Compound & Symmetry & System & Functional & Remark & Result \\
\hline
Y3PdNiCuIn3 & P-6 & - & SevenNet-0 (machine-learned potential) & without LO-TO splitting & highest zone-center phonon frequency 144 cm⁻¹ \\
trigonal Cr2S3Se & P3m1 & +1% (0001) biaxial strain & optB88-vdW & - & volume 17.5 Å³ per atom \\
tetragonal Zr6In2N & P4/mmm & uniaxially strained by -1% along [110] & BEEF-vdW & - & computed band gap 0.00 eV \\
monoclinic Sn6Ge7Pb3 & Pm & at p = 1 GPa & PBEsol & - & density of states within about 0.4 eV of the Fermi level 0.219 states/eV per atom \\
orthorhombic Al2ZrO5 & Cmcm & - & PBEsol & - & hole mass (harmonic mean over directions) 1.132 m_e; shear modulus (Hill average) 78.29 GPa; Young's modulus (Hill average) 203.2 GPa; Poisson's ratio (Hill average) 0.298; longitudinal speed of sound in a polycrystal 8.047 km/s \\
Ta2Au2C & R-3m & - & HSE06 & - & formation energy -0.42 eV per atom \\
AgHg2InSe2S2 & P1 & - & CAM-B3LYP & - & computed band gap 3.12 eV \\
tetragonal Ba2RuZnO6 & I4/mmm & fixed Sr2RuZnO6 cell & r2SCAN+D3(BJ)-ATM & - & net magnetic moment 0.20 μB per atom \\
C7H3ClN2O2 & P-1 & +0.8% uniaxial strain along [010] & r2SCAN+D3(BJ) & - & energy relative to the unstrained cell 0.001 meV/atom; uniaxial stress, positive in tension 0.012 GPa \\
ZrSn3S7Te & P3m1 & -0.8% uniaxial strain along [1-100] & r2SCAN+rVV10 & - & mean transverse strain 0.202 % \\
orthorhombic Ag2CuF4 & Cmce & - & mTASK & - & net magnetic moment 0.14 μB per atom \\
tetragonal FeGeAl & I4mm & - & r2SCAN & - & formation energy -0.04 eV per atom \\